Calculated properties

When the sodium ruthenium oxide NaRuO2 (space group C2/m) is calculated with r2SCAN+rVV10, the highest magnetic moment on any atom is 0.65 μ_B, the saturation magnetisation μ_0M_s is 0.27 T and the unsigned degree of spin polarisation at EF is 100 %.